Q: What does ωB97M-V//PBE0-D3(BJ) give for the gas-phase reaction Hf(iPr)(OMe)3 → Hf(OMe)3 + iPr (remark: not checked against measurements)?
A: The Gibbs energy of reaction at 700 K and 1 bar is 143 kJ/mol.